Simulation summary

[r2SCAN] AgPt2Si4 [R-3m]: electric field gradient V_zz at Pt = 14.1 ×10²¹ V/m², electric field gradient asymmetry η at the platinum nucleus = 0.00
[r2SCAN+rVV10] PdS (110) [P42/m]/CuRhO2 (10-14) [R-3m] stack: ideal work of separation = 0.55 J m⁻², potential step due to the interface dipole = -0.11 eV
[r2SCAN] CsO8PtS2 [P-1]: average second-order on-site IFC of Cs atoms = 31 N/m, average second-order on-site IFC of Pt atoms = 470 N/m, average second-order on-site IFC of S atoms = 1122 N/m, average second-order on-site IFC of O atoms = 359 N/m
[r2SCAN with HSE06 band edges] CaO4Zn3 [Cm], La_Ca, in the growth limit that most favours this defect (remark: further charges may be stable): defect formation energy ΔH_D,q (q = 0, E_F = E_V) = 0.85 eV
[HSE06 + SOC] CuS3ScSr [Cmcm]: Seebeck coefficient S (undoped, DOS scattering, 900 K) = -614 uV/K
[r2SCAN + SOC] ordered GaSe0.75S0.25 [P63mc], valence-band holes: thermopower at 900 K for a doping level of 1e+21 cm⁻³ = 50 uV/K
[r2SCAN] BaZrSi3O9 [P-6c2], neutral Si vacancy, Si-rich: ΔE_f = 13.2 eV
[r2SCAN] Ba2GeSn2 [C2/m]: elastic stiffness constant C46 = 6.6 GPa
[r2SCAN+rVV10 with HSE06 band edges] BaTe [P63/mmc], Sr_Ba, in the growth limit that most favours this defect: defect formation energy E^f for a mid-gap Fermi level = 0.24 eV
[r2SCAN+rVV10] Fd-3m Bi2Ir2O7(100) on Ia-3 In2O3(100): potential step due to the interface dipole = -0.70 eV
[r2SCAN] Co3CrNi12 [P4/mmm]: electric field gradient V_zz at Cr = -0.21 ×10²¹ V/m², electric field gradient asymmetry η at the chromium nucleus = 0.00, absolute value of the nuclear quadrupole coupling constant of chromium = 0.778 MHz, Cr NQR frequency ν_NQR (highest line) = 0.389 MHz
[r2SCAN] TaN on top of GaSb (110): areal energy density of the interface = 0.91 J m⁻²
[r2SCAN + SOC] FeNi4 [I4/m]: μ_orb of Fe (spins ∥ c) = 0.055 Bohr magnetons, μ_orb of Fe (spins ∥ a) = 0.056 Bohr magnetons
[r2SCAN] AuS3ScSr [P21/m], gold-197 Mössbauer spectra: Au quadrupole splitting = 2.76 mm/s, electric field gradient V_zz at Au = 25.5 ×10²¹ V/m², electric field gradient asymmetry η at the gold nucleus = 0.35
[r2SCAN] AuSiSrZn2 [Imm2]: absolute value of the nuclear quadrupole coupling constant of gold = 189 MHz, Au NQR frequency ν_NQR (highest line) = 108 MHz
[r2SCAN] B3Ga2Li2O9Rb [P2/c], temperature: 600 K: lattice contribution to the thermal conductivity parallel to a = 1.4 W/m·K, lattice thermal conductivity κ_l in the b direction = 1.6 W/m·K